Computed values

Ho2O2CN2 (P-3m1) was studied in PBEsol, at 300 K with vibrations, where its atomic volume at room temperature with phonon contributions (PBEsol) equals 13.58 Å3/atom.
Within r2SCAN meta-GGA, Al2Tc (I4/mmm) is found to have a net spin moment of 0.27 μ_B/atom.
LuCuSe2 (P3m1) was studied in HSE06 hybrid DFT, where its calculated smallest direct gap equals 2.43 eV.
GaVHfC (P-6m2) was studied in DFT (PBE), where its mean atomic volume equals 14.2 Å3/atom.
Within r2SCAN meta-GGA, Bi2SnCa (P4/mmm) is found to have a net spin moment of 0.00 μ_B/atom.
Ca2ZnAl3 (R-3m) (wavelength: 633, thickness: 10) was studied in DFT (PBEsol), where its b* value equals 1, its chroma C* equals 4, its solar absorptance α_s (flat surface) equals 31 %, its visible light transmittance of a film 10 nm thick equals 25 %, its bandwidth of hyperbolic dispersion equals 0.00 eV and its reflectance contrast between polarisations at 633 nm equals 1 points.
Sn2Zr (Fddd) was studied in isotropic Eliashberg theory in PBEsol, where its superconducting critical temperature T_c from the isotropic Eliashberg equations equals 0.0 K.
Within r2SCAN+rVV10, BaAg2GeS4 (I-42m) is found to have a hole effective mass in the heaviest direction of 0.89 m_0, a VB1–VB2 splitting at the VBM of 1.57 eV, a closest approach in energy of the next band to the lowest conduction band in the vicinity of the CBM of 1.89 eV, a minimum splitting between the top two valence bands near the VBM of 1.40 eV and a heaviest directional mass among electrons and holes of 0.89 m_0.